First-principles data

CuHg2AlS4 (space group I-4, #82) was studied in HSE06 + SOC, where its undoped a-axis Seebeck coefficient at 900 K equals -534 μV K⁻¹ and its undoped c-axis Seebeck coefficient at 900 K equals -503 μV K⁻¹.
Within HSE06 + SOC, AsSe2 (space group C2/m, #12) is found to have a Seebeck coefficient at zero doping and T = 600 K of -183 μV K⁻¹ and a Seebeck coefficient at zero doping and T = 900 K of -82 μV K⁻¹.